With r²SCAN, we obtain for Zr₃Cu₅ intermetallic [P4/mmm, #123] a N(E) within ~0.4 eV of EF of 0.621 states/eV per atom.
With r²SCAN, we obtain for Ba3Mg3Au6ZnCd2 [C2] a volume of 25.0 Å^3/atom.